Sc8CuRuRh2 (I4/mmm)
functional: SOGGA11
calculated VBM–CBM gap: 0.0 eV